Calculated properties

| compound | symmetry | case | method | remark | calculated electronic band gap [eV] | experiment |
|---|---|---|---|---|---|---|
| CsRbKIrBr6 | F-43m | - | LAK | - | 2.06 | - |
| AgAuAl2O4 | P-6m2 | at 10 GPa | sX-LDA | - | 1.70 | - |
| ordered In0.75Ga0.25P0.5Sb0.5 | C2 | +3% equibiaxial strain in (100) | LMBJ | - | 0.53 | - |
| ordered AgInSe0.5S1.5 | Pm | - | HSE | doubtful | 0.26 | - |
| Rb2Na4Ag2SO3 | Pm | - | HSE | - | 2.72 | - |
| ordered Mg0.4Zn0.6S0.6Se0.4 | R3m | - | HSE | - | 2.74 | - |
| Ru2CuNi | Pmm2 | - | HSE | - | 0.00 | - |
| ordered Al0.5Ga0.5Se0.5S0.5 | Pm | - | RS-DDH | - | 2.52 | - |
| In2Al3N5 | R3m | -1% biaxial strain in the (0001) plane | HSE | - | 2.06 | - |
| CdGaAsS | R3m | - | HSE | - | 1.41 | - |
| rock-salt yttrium(III) nitride | - | +3% strain along [001], no Poisson relaxation | HSE | - | 1.08 | unstrained YN (Fm-3m): band gap = 1.5 eV |
| cubic spinel trigermanium tetranitride | - | - | MGGAC | - | 3.08 | - |
| ScAlN2 | P4/nmm | - | M08-HX | - | 3.98 | - |
| MgGeAs2 | Pna21 | - | GGA-PBEsol | - | 0.78 | - |
| ZnIn2S2Se2 | P1 | - | SCAN0 | - | 3.06 | - |
| Mo3Ru4Al | Cmmm | - | r²SCAN | - | 0.00 | - |
| CuGeP2 | I-42d | +1% biaxial strain in the (001) plane | GGA-PBEsol | - | 0.00 | - |
| PtSi4C4Sn | P3m1 | +1.5% biaxial strain in the (11-20) plane | HSE12s+SOC | - | 0.00 | - |
| ordered Rb0.5K0.5LiSe | P4mm | - | MS1 | - | 3.18 | - |
| SnSi3 | Cm | +1.5% biaxial strain in the (001) plane | r2SCANh | - | 0.94 | - |
| Sc2InN3 | P-3m1 | at 8 GPa | r2SCAN0 | - | 3.10 | - |
| Ba2SrAu | Amm2 | - | HSE | - | 0.00 | - |
| ordered In0.25Al0.75P0.5As0.5 | Amm2 | +1.2% [100] uniaxial strain | PBE0 | - | 2.58 | - |
| YTiO | P4/nmm | - | rVV10 | - | 0.00 | - |
| Ga6AlP5As2 | R3m | constrained to the In6AlP5As2 lattice | HSE | - | 0.63 | - |
| MnCo5Ni2 | I4/mmm | on the lattice of MnCo5Pt2 | HSE | - | 0.00 | - |
| ordered Sc2Te2.5Se0.5 | C2 | - | OFR2 | - | 0.56 | - |
| TiNiGe | Pnma | (001) plane strained biaxially by +1.5%, remaining dimensions unchanged | r²SCAN | - | 0.00 | - |
| WCu | P6_3/mmc | constrained to the NbCu lattice | GGA-PBEsol | - | 0.00 | - |
| Na2CuAg3Cl6 | C2 | -1.2% equibiaxial strain in (100) | ωB97X | - | 7.44 | - |
| Al2Se5 | C2/m | - | HSE06+D3(BJ) | doubtful: the k-points may have missed a band edge, or a crossing of bands | 2.06 | - |
| In2Al4P3Sb3 | P3m1 | - | sX-LDA | - | 0.63 | - |